* the aqueous cleavage of the Si-O bond of Si(OH)2F-OSi(OH)3 (a cluster model of SiO2) by water (helped by NH3), 3 further explicit waters, etchant at 1 mol/L, associative path: ωB97M-V/SMD//B3LYP-D4 (remark: this method missed its lab check) E_elec(PC) rel. to isolated reactants -63.6 kJ/mol